RPBE gives Ag_Al substitution at the Σ3 (112)[1-10] STGB in CsCl-type NiAl (areal solute density 1.24 atoms/nm²) (remark: not checked against measurements) a ΔE_seg, most stable site, referenced to the like site in bulk NiAl (negative for binding) of -0.35 eV.